Computed values

Task: estimate the r²SCAN result for ilmenite-type ZnMnO3.
Answer: magnetic moment per atom 0.6 μB per atom

Task: estimate the HSEsol result for monoclinic europium strontium oxide EuSrO2 in P2/m, no. 10 (under uniaxial strain of +2.4% in the [001] direction).
Answer: magnetic moment per atom 1.8 μB per atom

Task: estimate the PBE+U result for orthorhombic magnesium cobalt oxide MgCo2O3 in Immm, no. 71.
Answer: magnetic moment per atom 0.0 μB per atom

Q: What does GGA-PBEsol give for a sheet of ZrVS4?
A: The magnetic moment per atom is 0.2 μB per atom.

Q: What does r²SCAN give for tetragonal CsFe2SiAs in I4mm, no. 107?
A: The magnetic moment per atom is 0.5 μB per atom.

Task: estimate the PBE+U result for monoclinic silver chromium nickel oxide Ag5Cr2Ni5O12 in C2, no. 5.
Answer: magnetic moment per atom 0.3 μB per atom

Q: What does WC give for A-Gd2O3 (under biaxial strain of +2% in the (0001) plane, other dimensions fixed)?
A: The magnetic moment per atom is 2.8 μB per atom.

Task: estimate the GGA-PBEsol result for B20 MnSi (-1.5% biaxial strain parallel to (001)).
Answer: magnetic moment per atom 0.5 μB per atom
As measured, unstrained MnSi (P213) has a saturation moment per atom of 0.2 μB (below Curie temperature).

Q: What does HSE give for orthorhombic magnesium copper oxide MgCuO2 in Pmn21, no. 31?
A: The magnetic moment per atom is 0.2 μB per atom.

Q: What does GGA-PBEsol give for hexagonal iron silicide Fe2Si in P63/mmc, no. 194?
A: The magnetic moment per atom is 1.0 μB per atom.

Q: What does r2SCAN+rVV10 give for FeNiO2 in P4/mmm (-0.75% biaxial strain in the (001) plane)?
A: The magnetic moment per atom is 1.5 μB per atom.

Task: estimate the r²SCAN result for rhombohedral VSeTe in R3m, no. 160.
Answer: magnetic moment per atom 0.3 μB per atom